First-principles data

Calculations on an O atom (bonded to 3 In and 1 Zn; 3.31 Å from the defect) at interstitial H (charge -1; as H on metal; nearest metals In at 1.9 Å, In at 2.0 Å, Zn at 2.8 Å, In at 2.9 Å and Zn at 3.1 Å) in amorphous In-Zn-O with In:Zn = 1:2 with r2SCAN (remark: such values missed their lab check; a learned potential made the glass; usually not the lowest form at this charge) yield a C_Q(¹⁷O) of 2.16 MHz and a quadrupolar asymmetry parameter ηQ of 0.85.
With HSE06 on r2SCAN geometries, we obtain for an O atom (bonded to 1 Ga and 3 Zn; 3.09 Å from the defect) at an O vacancy (charge +2; the missing O was bonded to 2 Ga and 1 Zn; nearest metals Ga at 1.6 Å, Ga at 2.0 Å, Zn at 2.4 Å, Ga at 3.3 Å and Zn at 3.3 Å) in amorphous In-Ga-Zn oxide (In:Ga:Zn = 1:3:6) (remark: such values missed their lab check; a learned potential made the glass; includes a lasting rearrangement of the glass) a C_Q(¹⁷O) of 3.74 MHz.
With HSE06 on r2SCAN geometries, we obtain for an O atom (bonded to 2 Ga and 1 Zn; 3.63 Å from the defect) at interstitial H (charge -1; as a hydroxyl; nearest metals Zn at 2.3 Å, Zn at 2.4 Å, Zn at 2.4 Å, Zn at 2.7 Å and Ga at 2.9 Å) in amorphous Ga-Zn-O with Ga:Zn = 1:2 (remark: such values missed their lab check; a learned potential made the glass; it may ionize in a larger cell; metals trap two of the electrons, and in HSE06 such forms are almost never as stable as charge +1; includes a lasting rearrangement of the glass) a C_Q(¹⁷O) of 5.28 MHz.
Calculations on an O atom (bonded to 2 Ga and 1 Zn; 3.24 Å from the defect) at interstitial H (charge -1; as H on metal; nearest metals Zn at 1.7 Å, Zn at 1.7 Å, Ga at 2.6 Å, Ga at 3.0 Å and Zn at 3.4 Å) in amorphous Ga-Zn-O with Ga:Zn = 1:1 with HSE06 on r2SCAN geometries (remark: such values missed their lab check; a learned potential made the glass; the structure isn't a minimum in HSE06; usually not the lowest form at this charge) yield a C_Q(¹⁷O) of 4.50 MHz.
With LAK on r2SCAN geometries, we obtain for an O atom (bonded to 1 In and 2 Ga at 1.81 to 2.09 Å) in amorphous oxide with a metal composition of In:Ga:Zn = 2:3:1 (quenched sample no. 6, free of defects) (remark: such values missed their lab check; a learned potential made the glass) a C_Q(¹⁷O) of 4.08 MHz.
Calculations on an O atom (bonded to 4 In at 2.12 to 2.39 Å) in amorphous In-Zn-O with In:Zn = 5:1 (quenched sample no. 6, free of defects) with r2SCAN with semicore states (remark: such values missed their lab check; a learned potential made the glass) yield a C_Q(¹⁷O) of 2.06 MHz.
With LAK on r2SCAN geometries, we obtain for an O atom (bonded to 3 In and 1 Ga; 3.63 Å from the defect) at interstitial H (charge -1; as H on metal; nearest metals Zn at 1.6 Å, Ga at 1.7 Å, Zn at 3.0 Å, Ga at 3.2 Å and In at 3.3 Å) in InGaZnO4 quenched into the amorphous state at 3 K ps⁻¹ (remark: such values missed their lab check; a learned potential made the glass; usually not the lowest form at this charge) a C_Q(¹⁷O) of 3.59 MHz.
Calculations on an O atom (bonded to 4 Zn at 1.90 to 2.06 Å) in amorphous In-Zn-O with In:Zn = 1:5 (quenched sample no. 6, free of defects) with LAK on r2SCAN geometries (remark: such values missed their lab check; a learned potential made the glass) yield a C_Q(¹⁷O) of -2.58 MHz.
Calculations on an O atom (bonded to 4 In at 2.07 to 2.25 Å) in amorphous In-Ga-O with In:Ga = 1:1 (quenched sample no. 8, free of defects) with LAK on r2SCAN geometries (remark: such values missed their lab check; a learned potential made the glass; the sign means little, as η is near 1) yield a C_Q(¹⁷O) of 2.39 MHz.
Calculations on an O atom (bonded to 4 In; 3.46 Å from the defect) at interstitial H (charge -1; as a hydroxyl; nearest metals In at 2.4 Å, Ga at 2.5 Å, In at 2.8 Å, In at 2.8 Å and In at 3.2 Å) in amorphous oxide with a metal composition of In:Ga:Zn = 2:1:1 with LAK on r2SCAN geometries (remark: such values missed their lab check; a learned potential made the glass; it may ionize in a larger cell; metals trap two of the electrons, and in HSE06 such forms are almost never as stable as charge +1; includes a lasting rearrangement of the glass) yield a C_Q(¹⁷O) of 2.38 MHz.
With HSE06 on r2SCAN geometries, we obtain for an O atom (bonded to 2 In and 2 Zn; 2.40 Å from the defect) at interstitial H (charge -1; as a hydroxyl; nearest metals Zn at 2.5 Å, Zn at 2.7 Å, In at 2.7 Å, In at 3.0 Å and In at 3.0 Å) in amorphous In-Zn-O with In:Zn = 2:1 (remark: such values missed their lab check; a learned potential made the glass; the structure isn't a minimum in HSE06; it may ionize in a larger cell; metals trap two of the electrons, and in HSE06 such forms are almost never as stable as charge +1; includes a lasting rearrangement of the glass) a C_Q(¹⁷O) of 2.94 MHz.
Calculations on an O atom (bonded to 3 In and 1 Ga; 3.06 Å from the defect) at an O vacancy holding one H (charge +1; as H on metal; the missing O was bonded to 1 In, 1 Ga and 2 Zn; nearest metals In at 2.0 Å, Zn at 2.1 Å, Zn at 2.3 Å, Ga at 2.5 Å and In at 3.6 Å) in amorphous oxide with a metal composition of In:Ga:Zn = 3:2:1 with LAK on r2SCAN geometries (remark: such values missed their lab check; a learned potential made the glass; includes a lasting rearrangement of the glass) yield a C_Q(¹⁷O) of 2.86 MHz.